Computed values

crystal; case; method; remark; energy at the top of the minimum-energy path relative to the unreacted neutral dangling bond and isolated H2S [eV]
Si(110)/SiO2 interface; Si dangling bond (backed by three Si, a centre of the Pb family) near the interface, 0.9 Å into the Si from interface 1, total charge 0, reaction: Si• + H2S → Si-SH + H; HISS; "one path at one site in one model; the bonds that change differ from those named; the released atom ends up bonded, not free; not checked against measurements"; 1.34
Si dangling bond back-bonded to one Ge, one O and one Si near the interface of HfO2/SiO2 on Si0.5Ge0.5(001) pseudomorphically strained to Si; 0.7 Å into the Si0.5Ge0.5 from interface 1, the upper (001) face of Si0.5Ge0.5 against SiO2, total charge 0, reaction: among the atoms of Si• + H2S, a step that breaks Ge-Si, Hf-S and S-H and forms Si-H and Si-S; LC-ωPBE; "one path at one site in one model; a more direct path may be much lower; not checked against measurements"; 1.25